Calculated properties

According to vdW-DF-cx, ordered Na5InSe1.5S2.5 in P1, triclinic has a volume of 25 Å³/atom.
At the DFT-PBEsol level, LaYSi2O7 in C2, monoclinic shows a volume of 14 Å³/atom.